An In atom (bonded to 6 O; 2.66 Å from the defect) (the higher in shift of 2 such) at an O vacancy holding two H (charge +2; as one H on metal and a hydroxyl; the missing O was bonded to 4 In; nearest metals In at 2.0 Å, In at 2.3 Å, In at 2.4 Å, In at 3.0 Å and In at 3.7 Å) in amorphous In2O3 was studied in r²SCAN (remark: not checked against measurements; a learned potential made the glass; without the cell's charged background, about 0.2 eV higher per unit of positive charge; with the core hole its sign may differ), where its initial-state In 1s binding-energy shift (relative to its element's mean in the defect-free film) equals 0.33 eV and its initial-state In 1s binding-energy shift (relative to the same atom without the defect) equals 0.29 eV. the reaction CH3C* + O* → CH2C* + OH* on Ru(0001) was studied in r2SCAN+rVV10//rev-vdW-DF2 (remark: the same calculation in rev-vdW-DF2 missed its lab check), where its activation barrier from the separately adsorbed reactants equals 1.68 eV. Within LC-ωPBE-D3(BJ)/SMD//B3LYP-D4, HCl-mediated In–Sb bond scission in the InSb model cluster InCl$_2$(H$_2$O)-SbH$_2$ in water (1 M pre-complexed etchant, +3 explicit H2O, new metal-ligand bond forms first) (remark: this method missed its lab check; in ωB97M-V/SMD it lies below a neighboring minimum, so is no barrier from that side; includes the metal's uptake of water; the metal may hold too few waters) is found to have a Gibbs energy of the third transition state relative to the separated reactants (In-Sb breaks, 25 °C) of 5.0 kJ/mol. Within r2SCAN+rVV10, a shorted capacitor of polar (Pca21) Hf0.5Zr0.5O2 (001) between Mo(110) electrodes (8 cation planes thick, ordered alloy, bcc Mo strained to fit the film, abrupt single-domain model, polarization counted from cubic fluorite, with 1/2 O added for each outermost cation at its top interface, polarized toward the top interface) (remark: not checked against measurements) is found to have an out-of-plane polarization in the film's middle as a share of the bulk's of 99 %. Within LAK ΔSCF on r2SCAN geometries, an O atom (neighbours Ga at 1.89 Å (which has 5 O), Zn at 2.01 Å (5 O), In at 2.07 Å (6 O), In at 2.15 Å (6 O)) in amorphous In-Ga-Zn oxide (In:Ga:Zn = 2:2:1) (defect-free, quenched sample 5) (remark: not checked against measurements; a learned potential made the glass) is found to have a core-level O 1s binding-energy shift (relative to its element's mean in the defect-free film) of 0.33 eV. Within harmonic transition-state theory on rev-vdW-DF2, the reaction SiH$_2$I* → SiHI* + H* on Ru/Si-terminated CsCl-type RuSi(110) (remark: this method missed its lab check on barriers) is found to have a log10 of the forward rate constant in s⁻¹ (200 °C) of 4.6, a log10 of the forward rate constant in s⁻¹ (300 °C) of 6.0, a log10 of the forward rate constant in s⁻¹ (400 °C) of 7.0 and a log10 of the backward rate constant in s⁻¹ (300 °C, per site at unit coverages) of 7.7. polar orthorhombic (Pca21) HfO2 with Sc on 6.25% of the cation sites and compensating vacancies on 1.56% of the O sites ((111) film at -1% biaxial strain, one quasi-random Hf30Sc2O63 cell, single domain, axis 1 the long one and 3 along the polarization as counted from fluorite) was studied in GGA-PBEsol (remark: not checked against measurements), where its elastic constant C44 equals 86 GPa, its elastic constant C55 equals 90 GPa and its elastic constant C66 equals 127 GPa. Within r²SCAN, an O atom (bonded to 3 In and 1 Ga; 3.85 Å from the defect) at an O vacancy holding two H (charge +2; as one H on metal and a hydroxyl; the missing O was bonded to 1 In, 1 Ga and 2 Zn; nearest metals Ga at 1.8 Å, In at 2.1 Å, Zn at 2.4 Å, Zn at 2.5 Å and In at 3.5 Å) in a-InGaZnO$_4$ (cooling rate 270 K/ps) (remark: such values missed their lab check; a learned potential made the glass) is found to have a quadrupole coupling C_Q of ¹⁷O of -2.45 MHz and a field-gradient asymmetry η of 0.54. Within r²SCAN, the Σ3 (55-7)/(-1-13)[1-10] asymmetric tilt grain boundary in fcc Au (remark: not checked against measurements; a lower structure may exist; may depend on the cell's size) is found to have a work of separation of 1.63 J/m². Within TASK on r2SCAN geometries, GaN (P63mc) with Ge on 6.25% of the N sites (2.7×10²¹ cm⁻³) (periodic array of neutral dopants, at the undoped r2SCAN lattice, no spin-orbit coupling) (remark: not checked against measurements; the valence band edge is ill-defined) is found to have a theoretical mean energy of the second-lowest majority-spin impurity band in the gap (above the valence band edge) of 0.92 eV, a theoretical bottom of the second-lowest majority-spin impurity band in the gap (above the valence band edge) of 0.63 eV, a theoretical top of the second-lowest majority-spin impurity band in the gap (above the valence band edge) of 2.01 eV, a filling of the second-lowest majority-spin impurity band in the gap of 97 %, a share on Ge of the second-lowest majority-spin impurity band in the gap of 31 % and a share on Ge's neighbors of the second-lowest majority-spin impurity band in the gap of 25 %. Tetrakis(dimethylamido)hafnium adsorbed on a full inhibitor layer of C6H6 (bound by C6H6 → C6H5* + ½ H2; 2.7 per nm²), less one molecule per cell, on bare W(110) (1.48 nm² cell) was studied in r2SCAN+rVV10 (remark: not checked against measurements), where its molecular adsorption energy (negative if bound) equals -1.32 eV. Within ωB97M-V//ωB97X-D3(BJ), the gas-phase dissociation HfEtCl3 → HfEtCl2 + Cl (remark: not checked against measurements) is found to have a bond dissociation energy at 0 K of 5.46 eV. Within r2SCAN+rVV10 with HSE06 band edges, Mg on Mo's site in 3R-MoS2 (R3m) (remark: a lower state may be missing) is found to have a zero phonon line (hole capture at charge -2) of 0.87 eV, a relaxation energy (hole capture at charge -2) of 0.02 eV and an emission width at 300 K (hole capture at charge -2) of 0.08 eV. Within r2SCAN+rVV10 on r2SCAN geometries, brittle cleavage parallel to the (110) crystallographic plane of PbS (Fm$\bar{3}$m) (cleaved with a step, in-plane cell dimensions 5.98 × 8.45 Å) (remark: not checked against measurements; may depend on the slab's thickness) is found to have a relaxed work of separation (both faces together, for the lowest structure found in r2SCAN) of 0.962 J/m². Within r2SCAN+rVV10, a free-standing (101)-oriented film of polar orthorhombic HfO$_2$ (Pmn21, 2 cation layers thick) (indices referred to a 3.4 × 5.1 × 3.8 Å cell, clean surfaces, faces labeled by the as-cut polarization) (remark: not checked against measurements; the film left that phase as it relaxed, and what it became depends on the search) is found to have a mean bond length of O bound to 2 cations (at the polarization's negative face) of 2.00 Å, a mean Bader charge of O bound to 2 cations (at the polarization's negative face) of -1.27 e, a mean bond length of O bound to 3 cations (at the polarization's negative face) of 2.07 Å and a mean Bader charge of O bound to 3 cations (at the polarization's negative face) of -1.31 e. The reaction Co(CO)3(NO) → Co(CO)2(NO)* + CO on SiOCH, modeled as methylated amorphous SiO$_2$ with 2.8 Si-CH$_3$ and 1.4 OH per nm² (surface cell area 1.45 nm², p = 10 Pa) was studied in transition-state theory on optB88-vdW//r2SCAN+rVV10 (remark: r2SCAN+rVV10 missed its lab check on sticking probabilities; one patch of a glass that a learned potential made; the slab may have a lower form), where its Arrhenius activation energy of the reaction from the adsorbed state (250 °C) equals 1.41 eV, its log10 of the rate constant of the reaction from the adsorbed state in s⁻¹ (250 °C) equals -0.1, its log10 of the reverse rate constant in s⁻¹ (250 °C) equals 9.1 and its log10 of the reaction probability per collision (250 °C) equals -12.0. the reaction SiF2CH3* → CH3* + SiF2* on Si-terminated CoSi2(111) was studied in optB88-vdW//rev-vdW-DF2 (remark: the same calculation in rev-vdW-DF2 missed its lab check), where its activation barrier from the adsorbed reactant equals 0.83 eV. CF$_2$ on GaN(0001) with 75% of top Ga sites capped by NH$_2$ and 25% by NH$_3$ (coverage 0.95 per nm², reacted: CHF2 (with H from the surface, on N)) was studied in r2SCAN+rVV10 (remark: not checked against measurements; the slab has an unscreened polarization field; other products may be lower), where its reactive adsorption energy from the gas (negative if exothermic) equals -2.78 eV. Br adsorbed on free-standing single-layer h-BN was studied in dielectric-dependent range-separated hybrid r2SCAN (remark: the conduction band edge is a weakly bound state; such values missed their lab check), where its transition level below conduction band (+1/0) equals 6.97 eV and its transition level below conduction band (0/-1) equals 3.95 eV. Within r²SCAN, the Σ59 (553)[1-10] symmetric tilt grain boundary in diamond-cubic Si (remark: not checked against measurements; may depend on the cell's size) is found to have a grain boundary energy of 0.441 J/m² and an excess volume per area of 0.17 Å. Within HSE, a-Ga$_2$O$_3$ containing one excess H2O as molecular water or two hydroxyls (at a site beside a void where it rests at charge 0 as two hydroxyls, with O bonded to Ga at 1.88 Å, Ga at 1.95 Å, and O bonded to Ga at 1.99 Å, Ga at 2.03 Å) (remark: a learned potential made the glass; not checked against measurements, and a related check on crystals missed; one site in one model; includes a lasting rearrangement of the glass) is found to have an energy as two hydroxyls less that as the whole molecule of -0.40 eV. Within PBE0-D3(BJ), the gas-phase reaction MoO(NEt2)4 → MoO(NEt2)3 + NEt2 is found to have a Mo-N distance to the leaving ligand in the reactant of 2.033 Å, a total Wiberg-Mayer bond order to the leaving ligand of 0.83, a relaxed force constant of the bond that breaks of 248 N/m, a Bader charge on the leaving ligand in the reactant of -0.38 e and an electronic dissociation energy to unrelaxed fragments of 258 kJ/mol. Within RPBE//r2SCAN+rVV10, the reaction BCl3(g) → BCl2* + Cl* (dissociative adsorption) at the two atoms of one dimer (bare Ge and bare Ge) on Si(001)-(2×1):H surface, apart from the reacting sites (2.36 nm² surface cell) (remark: not checked against measurements) is found to have a reaction energy (from the separated reactants to the product) of -0.73 eV. Within r²SCAN, Re$_3$N (P$\bar{6}$m2) (cell and coordinates from the r²SCAN meta-GGA) is found to have a mean Fermi velocity of 6.77 ×10⁵ m/s.